| Compound | Space group | System | Method | Remark | Calculated band-gap bowing [eV] |
|---|---|---|---|---|---|
| Ca3Ge0.095Sn0.905O | Pm-3m | random alloy | DFT-HSE06 | - | 0.02 |
| IrAs₁.₅Sb₁.₅ | Im3̄ | randomly mixed alloy | DFT-HSE06 | - | 1.12 |
| (BiₓSb₁₋ₓ)₂MgO₆ (x = 0.75) | P4₂/mnm | randomly mixed alloy | DFT-HSE06 | - | 1.25 |
| (SbₓBi₁₋ₓ)₂Se₃ (x = 0.25) | Pnma | randomly mixed alloy | DFT-HSE06 | - | 0.20 |
| Bi0.467Sb1.533Te3 | R-3m | random alloy | DFT-HSE06 | - | 0.17 |
| Bi0.733Sb1.267Te3 | R-3m | random alloy | DFT-HSE06 | - | 0.11 |
| Cd0.625Mg0.375GeAs2 | I-42d | random alloy | DFT-HSE06 | - | 0.03 |
| LuHoGe₂O₇ | P4₁2₁2 | randomly mixed alloy | DFT-HSE06 | 4f levels left out | 0.01 |